Calculated properties

## K2NaSbCl6 (space group R3), neutral Cl_i, 30-atom supercell, referenced to the pure elements
HSE06 results
E_f: 0.58 eV

## Pt4Cu5Ge (space group P-1), neutral Vac_Pt (next to 8 Cu, 1 Ge and 3 Pt), 30-atom supercell, referenced to the pure elements
r2SCAN results
E_f: 1.59 eV

## NbVMo8Si6 (space group C2), neutral Nb-on-Mo antisite, 32-atom cell, from the pure elements
PBEsol results
E_f: -0.41 eV

## Au2CuSn3 (space group P312), neutral Cu-on-Au antisite (next to 2 Cu and 6 Sn), 36-atom cell, from the pure elements
SevenNet-l3i5 (machine-learned potential) results
E_f: 0.38 eV

## Ba2Zn3Ga4Sn (space group P-4m2), neutral Vac_Ga (site 2 of 3), 30-atom supercell, referenced to the pure elements
optB88-vdW results
remark: doubtful: it includes the strain energy of another functional's geometry
E_f: 1.03 eV

## CaMnNiP2 (space group I-4m2), neutral Vac_Mn, 25-atom supercell, referenced to the pure elements
PBEsol results
E_f: 0.75 eV

## Sb8Te3 (space group C2/m), neutral Vac_Sb (site 2 of 4), 33-atom supercell, Sb-rich conditions
r2SCAN+D3(BJ) results
E_f: 1.68 eV

## Pb8SSe3Te4 (space group R-3m), neutral Vac_Pb (next to 3 Se and 3 Te), 32-atom supercell, referenced to the pure elements
BEEF-vdW results
remark: doubtful: it includes the strain energy of another functional's geometry
E_f: 2.02 eV

## Mo3VSe4Te4 (space group P1), neutral Te vacancy (site 3 of 4), 24-atom cell, from the pure elements
rVV10 results
remark: doubtful: it relaxed to a cell whose proportions differ from the given one's by over 8%
E_f: 2.19 eV

## Co8Ni (space group I4/mmm), neutral Ni-on-Co antisite (next to 11 Co and 1 Ni), 27-atom cell, Co-rich
PBEsol results
E_f: -0.22 eV

## MgZn2O3 (space group Pmn2_1), neutral Vac_Mg, 48-atom supercell, referenced to the pure elements
HSE06 results
remark: doubtful: it includes the strain energy of another functional's geometry
E_f: 9.64 eV

## Hf4Zr3C7 (space group R-3m), neutral Vac_Zr (site 1 of 2), 42-atom supercell, referenced to the pure elements
r2SCAN+SOC results
remark: doubtful: it includes the strain energy of another functional's geometry
E_f: 9.76 eV